Simulation summary

[r2SCAN+U] cupric oxide [Pbcm]: bulk modulus = 119 GPa
[r2SCAN+U] V3MoO6 [R3]: bulk modulus = 216 GPa
[r2SCAN meta-GGA] Sr3MoO6 [P21/c]: bulk modulus = 116 GPa
[DFT (PBEsol)] Mg3BN [P-3m1]: bulk modulus = 70 GPa
[r2SCAN+rVV10] thallium(I) orthovanadate [P63]: bulk modulus = 16 GPa
[r2SCAN+rVV10] Nb2O3F3 [I213]: bulk modulus = 81 GPa
[r2SCAN meta-GGA] TaPdPt2 [P21/m]: bulk modulus = 269 GPa
[r2SCAN meta-GGA] LaYNi4As4 [P4/mmm]: bulk modulus = 111 GPa